Calculated properties

VMoWNbO$_{8}$ (space group Pmmm, #47) by PBE (remark: doubtful: it includes the strain energy of another functional's geometry) -> mixing energy relative to VW$_{2}$NbO$_{8}$ and VMo$_{2}$NbO$_{8}$ in the Pmmm structure 1.493 meV/atom